Computed values

1. AgCu3 [Imma], (001) surface, 7.4 Å film: hybrid DFT (HSE06) work function Φ 4.14 eV
2. AlB2-type TiB2 [P6/mmm], (10-11) surface, 8.1 Å film: HSE12s work function Φ 4.60 eV [measured: TiB2 (P6/mmm): work function = 3.95 eV (probably effective work function, thermionic emission)]
3. RhV (100) surface [Cmmm], 8.6 Å thin film: hybrid DFT (HSE06) work function Φ 4.58 eV
4. Al2CuRu (110) surface [Fm-3m], 10.5 Å thin film: BEEF-vdW work function Φ 4.90 eV
5. Al2Pt3Sc (10-10) surface [P6_3/mmc], 3.7 Å thin film: r²SCAN+SOC work function Φ 4.51 eV
6. Nb4AlGeC2 [P-6m2], (11-20) surface, 6.3 Å film: DFT (r2SCAN) work function Φ 3.76 eV
7. InCuSc (11-20) surface [P6_3/mmc], 4.5 Å thin film: HISS work function Φ 4.13 eV
8. MoSi2-type AlAu2 (101) surface, 12.4 Å thin film: hybrid DFT (HSE06) (remark: doubtful) work function Φ 4.64 eV